Computed values

[LAK on r²SCAN geometries] amorphous In-Ga-Zn-O (In:Ga:Zn = 5:1:3), O atom (bonded to 3 In and 1 Zn; 2.55 Å from the defect) at an O vacancy (charge 0; the missing O was bonded to 3 In and 1 Zn; nearest metals Zn at 1.7 Å, In at 2.0 Å, In at 2.2 Å, In at 2.8 Å and Zn at 3.0 Å) (remark: such values missed their lab check; a learned potential made the glass; it may ionize in a larger cell): C_Q (e²qQ/h) of ¹⁷O = 3.27 MHz
[r2SCAN] amorphous In-Ga-Zn-O (In:Ga:Zn = 2:1:2), O atom (bonded to 2 In and 2 Zn at 2.03 to 2.22 Å), defect-free, quenched sample 5 (remark: such values missed their lab check; a learned potential made the glass; the sign means little, as η is near 1): C_Q (e²qQ/h) of ¹⁷O = 2.49 MHz, electric-field-gradient (EFG) asymmetry η = 0.98
[LAK on r²SCAN geometries] indium zinc oxide (amorphous, 5 In per 1 Zn), O atom (bonded to 4 In; 3.11 Å from the defect) at interstitial H (charge +1; as a hydroxyl; nearest metals Zn at 2.4 Å, In at 2.6 Å, Zn at 2.7 Å, In at 2.7 Å and In at 2.8 Å) (remark: such values missed their lab check; a learned potential made the glass): C_Q (e²qQ/h) of ¹⁷O = 3.35 MHz
[HSE06 on r²SCAN geometries] amorphous In-Ga-Zn-O (In:Ga:Zn = 5:1:6), O atom (bonded to 2 In and 1 Zn at 1.90 to 2.17 Å), defect-free, quenched sample 5 (remark: such values missed their lab check; a learned potential made the glass): C_Q (e²qQ/h) of ¹⁷O = 6.07 MHz
[HSE06 on r²SCAN geometries] indium zinc oxide (amorphous, 1 In per 1 Zn), O atom (bonded to 3 In and 1 Zn; 3.55 Å from the defect) at an O vacancy (charge +2; the missing O was bonded to 3 In and 1 Zn; nearest metals Zn at 1.8 Å, In at 2.5 Å, In at 2.7 Å, In at 2.7 Å and Zn at 3.0 Å) (remark: such values missed their lab check; a learned potential made the glass; includes a lasting rearrangement of the glass): C_Q (e²qQ/h) of ¹⁷O = -2.76 MHz
[LAK on r²SCAN geometries] amorphous In-Zn oxide (In:Zn = 2:1), O atom (bonded to 3 In and 1 Zn; 3.18 Å from the defect) at two interstitial H from a split H2 (charge 0; as one H on metal and a hydroxyl; the metals nearest to either H are Zn at 1.6 Å, Zn at 2.4 Å, In at 2.5 Å, Zn at 2.6 Å and In at 2.7 Å) (remark: such values missed their lab check; a learned potential made the glass): C_Q (e²qQ/h) of ¹⁷O = 2.64 MHz
[r2SCAN] amorphous In-Ga-Zn oxide (In:Ga:Zn = 3:2:1), O atom (bonded to 3 In; 3.09 Å from the defect) at interstitial H (charge +1; as a hydroxyl; nearest metals Ga at 2.4 Å, In at 2.6 Å, Ga at 2.7 Å, Ga at 2.7 Å and In at 3.2 Å) (remark: such values missed their lab check; a learned potential made the glass): C_Q (e²qQ/h) of ¹⁷O = 5.60 MHz, electric-field-gradient (EFG) asymmetry η = 0.23
[r2SCAN] gallium zinc oxide (amorphous, 1 Ga per 2 Zn), O atom (bonded to 1 Ga and 2 Zn; 3.43 Å from the defect) at interstitial H (charge -1; as H on metal; nearest metals Zn at 1.7 Å, Ga at 1.8 Å, Ga at 2.7 Å, Zn at 2.8 Å and Zn at 3.0 Å) (remark: such values missed their lab check; a learned potential made the glass; usually not the lowest form at this charge; includes a lasting rearrangement of the glass; the sign means little, as η is near 1): C_Q (e²qQ/h) of ¹⁷O = 2.87 MHz, electric-field-gradient (EFG) asymmetry η = 0.93
[LAK on r²SCAN geometries] amorphous In-Ga-Zn oxide (In:Ga:Zn = 2:3:1), O atom (bonded to 1 In and 2 Ga; to 1 In, 1 Ga and 1 Zn without the defect; 2.62 Å from the defect) at interstitial H (charge -1; as H on metal; nearest metals Zn at 1.6 Å, Ga at 1.7 Å, Ga at 3.2 Å, Ga at 3.5 Å and Zn at 3.6 Å) (remark: such values missed their lab check; a learned potential made the glass; usually not the lowest form at this charge): C_Q (e²qQ/h) of ¹⁷O = 4.46 MHz
[HSE06 on r²SCAN geometries] gallium zinc oxide (amorphous, 1 Ga per 5 Zn), O atom (bonded to 1 Ga and 2 Zn; 3.06 Å from the defect) at an O vacancy with one H 2.4 Å away (charge -1; as H on metal; the missing O was bonded to 4 Zn; the metals nearest to the vacant site are Zn at 1.6 Å, Zn at 1.6 Å, Zn at 1.8 Å, Zn at 2.3 Å and Zn at 3.2 Å) (remark: such values missed their lab check; a learned potential made the glass; the structure isn't a minimum in HSE06; it may ionize in a larger cell; metals trap two of the electrons, and in HSE06 such forms are almost never as stable as charge +1): C_Q (e²qQ/h) of ¹⁷O = 4.93 MHz
[r2SCAN] amorphous Ga-Zn oxide (Ga:Zn = 5:1), O atom (bonded to 3 Ga and 1 Zn; to 3 Ga without the defect; 2.32 Å from the defect) at an O vacancy (charge +2; the missing O was bonded to 2 Ga and 1 Zn; nearest metals Ga at 1.8 Å, Zn at 2.4 Å, Ga at 2.5 Å, Ga at 3.2 Å and Ga at 3.5 Å) (remark: such values missed their lab check; a learned potential made the glass): C_Q (e²qQ/h) of ¹⁷O = 3.58 MHz, electric-field-gradient (EFG) asymmetry η = 0.36
[LAK on r²SCAN geometries] gallium zinc oxide (amorphous, 1 Ga per 1 Zn), O atom (bonded to 3 Ga and 1 Zn; to 3 Ga without the defect; 3.98 Å from the defect) at an O vacancy (charge +2; the missing O was bonded to 4 Zn; nearest metals Zn at 2.3 Å, Zn at 2.5 Å, Zn at 2.7 Å, Zn at 2.7 Å and Ga at 3.3 Å) (remark: such values missed their lab check; a learned potential made the glass): C_Q (e²qQ/h) of ¹⁷O = 3.22 MHz